According to optB88-vdW, ordered Hf0.2Zr0.8S0.6Se1.4 [P3m1] has an energy of formation of -1.5 eV per atom.
According to GGA-PBEsol, In4GaAs4P [Imm2] has an energy of formation of -0.2 eV per atom.
At the LDA level, ZrAlGa2 [P4/mmm] (remark: doubtful: it includes the strain energy of another functional's geometry) shows an energy of formation of -0.5 eV per atom.
According to PET-MAD-S 1.6 (machine-learned potential), ordered Sn0.5Ge0.5Te2 [P-42c] has an energy of formation of -0.1 eV per atom.
At the LDA level, Sr2AgO4 [I4/mmm] shows an energy of formation of -2.1 eV per atom.
At the PET-OMAD-S (machine-learned potential) level, IrRh3 [I4/mmm] shows an energy of formation of 0.0 eV per atom.
At the SCAN level, Pb2SnSTe2 [P-3m1] (remark: doubtful: it includes the strain energy of another functional's geometry) shows an energy of formation of -0.4 eV per atom.
At the r²SCAN level, Ga2SSe2 [Cc] shows an energy of formation of -0.7 eV per atom.
According to MACE-MPA-0 (machine-learned potential), NbSn3S8 [P-3m1] (remark: doubtful: it includes the strain energy of another functional's geometry) has an energy of formation of -0.5 eV per atom.
According to optB88-vdW, Pt3ZnGa2 [P4/mmm] (remark: doubtful: it includes the strain energy of another functional's geometry) has an energy of formation of -0.5 eV per atom.
According to r²SCAN, D019 Ti3Al has an energy of formation of -0.3 eV per atom. In experiments on Ti3Al (P63/mmc), the formation enthalpy is -101.2 kJ/mol (from fcc Al and alpha-Ti).
At the r²SCAN level, Ba2SrCd2 [P-3m1] shows an energy of formation of -0.2 eV per atom.